{"compound": "a-InGaZnO (In:Ga:Zn = 3:1:1)", "system": "In atom (with a share of the trapped electrons; neighbours O at 2.09, 2.17, 2.26 and 2.31 Å; nearest metal In at 2.85 Å; 1.78 Å from the defect) at an O vacancy (charge 0; the missing O was bonded to 4 In; nearest metals In at 1.8 Å, In at 1.9 Å, In at 2.3 Å, In at 2.8 Å and Zn at 3.8 Å)", "method": "r2SCAN", "remark": "a learned potential made the glass; the structure isn't a minimum in HSE06; includes a lasting rearrangement of the glass", "additional s electron count in the atom's sphere compared with its defect-free value": 0.08}
{"compound": "amorphous In-Ga oxide (In:Ga = 2:1)", "system": "Ga atom (with a share of the trapped electrons; neighbours O at 1.87, 1.92 and 1.92 Å; nearest metal In at 2.72 Å; 1.68 Å from the defect) at an O vacancy (charge 0; the missing O was bonded to 2 In and 1 Ga; nearest metals Ga at 1.7 Å, In at 1.9 Å, In at 2.4 Å, In at 3.0 Å and Ga at 3.1 Å)", "method": "r2SCAN", "remark": "a learned potential made the glass", "additional s electron count in the atom's sphere compared with its defect-free value": 0.10}